DFT results

Compound & Space group & Method & G [GPa] & Modulus of elasticity in tension [GPa] \\
\hline
Hf2N2S & P-3m1, #164 & r2SCAN & 88 & 227 \\